Simulation summary

Q: What does rev-vdW-DF2 give for the band of the bend of CH bonded to two C and Hf (the 4th highest in wavenumber of 4 such; 4 modes per cell) at the reacting site after the step O-H* + Hf(MeCp)2Me(OMe) → O-Hf(MeCp)2Me* + MeOH on OH-terminated α-cristobalite SiO$_2$(101) with 4.9 single Si-OH groups per nm² (cell covering 1.6 square nanometres) (remark: not checked against measurements; the product may have lower forms)?
A: The I$_{IR}$ per cell (E ⊥ surface) is 30 km/mol.